Simulation summary

formula	space group	case	observed	method	remark	result
Hg2GeSiP4	I-4	-	-	r2SCAN+rVV10	-	calculated smallest direct gap 0.70 eV
CrMnPt2	P4/mmm	-	-	DFT-r2SCAN	-	crystal density 14.25 g/cm3; E_compound − E_competing phases -23 meV/atom; cohesive energy of the solid 5.16 eV/atom; density of states at the Fermi level 0.33 per eV per atom
Bi2CdO4	I4/mmm	-	-	DFT-r2SCAN	-	formation energy -1.18 eV/atom
Co2Ni2Cu	R3m	-	-	DFT-r2SCAN	the magnetic order is undecided	total magnetic moment per atom 1.01 μB/atom
CaCu2ZrO4	Pbcm	(100) surface	-	DFT-r2SCAN	-	γ_surf 0.76 J/m²
SnMoO4	P213	-	-	DFT-r2SCAN	-	bulk modulus 20 GPa
Ba2Lu2Se5	Cmc21	-	-	DFT-r2SCAN	-	calculated smallest direct gap 2.22 eV; calculated band gap in the presence of spin-orbit coupling 1.91 eV
KTaTe2	P63/mmc	-	-	DFT-HSE06	-	calculated band-gap energy 1.01 eV
LaSi(010) slab	Cmcm	-	-	DFT-r2SCAN	on (010), nearest to La and Si	activation barrier E_a for dissociative adsorption of NH3(g) calculated with the r2SCAN functional 0.13 eV; activation barrier E_a for NH3(ads) dissociation calculated with the r2SCAN functional 0.78 eV; DFT-r2SCAN transition-state energy for bond cleavage in NH3 0.13 eV; final-state energy for NH3 dissociation onto adjacent sites (r2SCAN) -1.29 eV
WGe2	I4/mmm	-	density 12.1 g/cm³ (MoSi2 type, X-ray density, Ge-rich limit of homogeneity range, X-ray powder diffraction)	DFT-r2SCAN	-	crystal density 12.10 g/cm3; E_compound − E_competing phases 129 meV/atom; cohesive energy of the solid 5.11 eV/atom; density of states at the Fermi level 0.20 per eV per atom
Ni2VPb	Pmmn	-	-	DFT-r2SCAN	-	formation energy 0.02 eV/atom
Tl9GaTi3O12	Pm	-	-	DFT-r2SCAN	-	crystal density 7.70 g/cm3; E_compound − E_competing phases 22 meV/atom; cohesive energy of the solid 4.59 eV/atom
Cu2Mg10Zn13Te24	Pm	-	-	DFT-r2SCAN	-	mean atomic volume 29.8 Å³/atom
Ca6Y2O9	P-3m1	-	-	DFT-HSE06	-	calculated smallest direct gap 5.63 eV
BaTiGe3O9	P-6c2	-	-	DFT-HSE06	-	calculated band-gap energy 4.99 eV
rock salt TiN(100) slab	Fm-3m	-	-	DFT-r2SCAN	-	γ_surf 1.52 J/m²
CaNiPt4	Cmmm	-	-	DFT-r2SCAN	-	formation energy -0.54 eV/atom
Zr2InCSb	R3m	-	-	DFT-r2SCAN	-	mean atomic volume 20.0 Å³/atom
HfTi2WC4	P63/mmc	(10-10) surface	-	DFT-r2SCAN	-	vacuum work function 3.98 eV
YZr3N4	Pm-3m	-	-	DFT (LDA)	-	formation energy -2.10 eV/atom
FeRuP	P-62m	-	-	DFT-r2SCAN	-	shear modulus G 105 GPa; modulus of elasticity 275 GPa
Ba5Tl3O	P4/nmm	-	-	DFT-r2SCAN	-	calculated band-gap energy 0.00 eV
Cu11Au7Si2(001) slab	Cm	slab: large	-	BEEF-vdW, on RPBE's structures	-	ΔE_ads of H* (DFT, BEEF-vdW) 0.15 eV; ΔE_ads of O* (DFT, BEEF-vdW) 1.70 eV; ΔE_H* − ΔE_O* from BEEF-vdW -1.55 eV
Zr2Si2SeS	P4mm	-	-	DFT-r2SCAN	-	mean atomic volume 17.9 Å³/atom